DFT results

CdIn4Bi4S (R3m); PET-OMAD-S (machine-learned potential); bulk modulus: 36 GPa
ordered Si₀.₂₅Ge₀.₇₅O₂ (No. 81), +2.4% biaxial strain in the (001) plane; HSE06+BSE; binding energy of the lowest direct exciton: 1.415 eV; energy of the lowest bright exciton: 4.739 eV; refractive index at 589 nm with excitons: 1.655
CoInNiSc (No. 216), on the lattice of ScIrCoIn; HSE; calculated band gap: 0.00 eV
Lu2PdAg (P4/mmm), on the lattice of Y2PdAg; r²SCAN; density of states within about 0.2 eV of the Fermi level: 0.645 states/eV per atom
BrI₇O₂W₂ (No. 1); r²SCAN (remark: doubtful: it includes the strain energy of another functional's geometry); energy of mixing from WOBr4 and WOI4 in the I4 structure: 0.692 meV/atom
ZnAl2SnO6 (R3); HLE17; calculated smallest direct gap: 3.537 eV
Co₂MnSn (No. 225), -1.5% biaxial strain in the (001) plane; r²SCAN; net magnetic moment: 1.29 μB/atom; vs experimental value: unstrained Co2MnSn (Fm-3m): saturation moment per atom = 1.27 μB
S₄Sc₄SeTe (No. 12); HSE; density: 3.565 g/cm³; mean distance to the nearest neighbour: 2.594 Å; lattice constant a: 6.376 Å; lattice constant b: 12.26 Å; lattice constant c: 6.377 Å; β of the conventional cell: 105.9 °
Ta2HfB6 (P6/mmm); SevenNet-0 (machine-learned potential); bulk modulus: 305 GPa
CaHgI₂ (No. 166); PET-OMat-S (machine-learned potential) (remark: without LO-TO splitting); highest zone-center phonon frequency: 204 cm-1
I₆K₂LiY (No. 225); r²SCAN; lowest optical phonon at the zone centre (negative if imaginary): -33.34 cm⁻¹
CGe₄Si (No. 156), +2.25% uniaxial strain along [1-100]; r²SCAN (remark: without LO-TO splitting); highest zone-center phonon frequency: 644 cm-1
CuGaSeTe (No. 24); GGA-PBEsol; volume: 24.1 Å³/atom
Ba₂O₆SbTl (No. 87), at 12 GPa; GGA-PBEsol; lowest optical phonon at the zone centre (negative if imaginary): 71.36 cm⁻¹
lead(II) selenide (PbSe) (No. 166); rVV10 (remark: without LO-TO splitting); highest zone-center phonon frequency: 169 cm-1
ordered Cd₀.₇₅Zn₀.₂₅Te (No. 160); GGA-PBEsol; calculated band gap: 0.64 eV